First-principles data

Calculations on trigonal TaMoSi2C4 in P3m1 (P3m1 configuration, 20% heteroatomic pairs) with OFR2 yield an electronic density of states near the Fermi level (within about 0.4 eV) of 0.389 states/eV per atom. With HSE06+D3(BJ), we obtain for monoclinic AuBr3 in P21/c a calculated bandgap of 1.39 eV. Calculations on tetragonal La2RhPt3Ge4 in P-4m2 with r²SCAN yield a heat of formation of -1.04 eV atom⁻¹. Calculations on trigonal MgHg3Se3Te in P3m1 (-3% (11-20) biaxial strain) with GGA-PBEsol yield an atomic volume of 28.9 Å3/atom. Calculations on orthorhombic PtCo2PdNi4 in Pmmm (ε_[100] = +1%, uniaxial) with GGA-PBEsol yield a lattice parameter along the a axis of 3.623 Å, a cell length b of 3.592 Å, a unit cell dimension c of 7.157 Å, a theoretical density of 11.66 g/cc, a mean nearest-neighbor separation of 2.534 Å and a shortest Ni–X distance (X in the first shell) of 2.531 Å. Calculations on tetragonal Nb5Te2 in I4/mmm ((001) biaxial strain, ε_∥ = +2%, ε_⊥ = 0) with MS0 yield a calculated bandgap of 0.00 eV. Calculations on NpRh2Ge2 in I4/mmm (+4.5% uniaxial strain along [001], other dimensions held) with r²SCAN yield an electronic density of states near the Fermi level (within about 0.2 eV) of 0.444 states/eV per atom, a near-E_F spin polarization of 9.25 %, a maximum local spin moment of 4.014 μ_B, a total energy per atom referenced to zero strain of 18.06 meV per atom and a uniaxial stress (+ tensile, − compressive) of 6.740 GPa. Calculations on monoclinic MnBGe in P21/m (keeping the MnBSi lattice) with r²SCAN yield a mean nearest-neighbor separation of 1.977 Å and a Ge-site bond distance averaged over the first neighbor shell of 2.091 Å. With PET-OMat-S (machine-learned potential), we obtain for monoclinic Sn2S2SeTe in P21/m (remark: doubtful: it relaxed to a cell whose proportions differ from the given one's by over 8%) a Voigt–Reuss–Hill shear modulus of 7.87 GPa, a polycrystalline Young's modulus (Hill) of 19.38 GPa, a ν_H of 0.232, a longitudinal sound speed in the polycrystalline material of 2.241 km/s, a transverse wave speed c_T in a polycrystalline solid of 1.324 km/s and an elastic Debye temperature θ_D of 138.6 K. Calculations on rhombohedral Hg2Cd3Te5 in R3m with HSE yield an atomic volume of 35.3 Å3/atom. With MS-PBEl, we obtain for A15 Cr an electronic density of states near the Fermi level (within about 0.2 eV) of 0.546 states/eV per atom. Calculations on a sheet of Sb2S3 (+1.6% uniaxial strain along a shortest lattice vector, other dimensions held) with TPSS yield a calculated minimum vertical band gap of 1.500 eV.